Compound & Symmetry & Theory & Volume per atom [A^3/atom] \\
\hline
ordered In$_{0.5}$Al$_{1.5}$NAs & P3m1 & DFT-PBEsol & 17.4 \\
CuAg & Pmmn & AM05 & 14.2 \\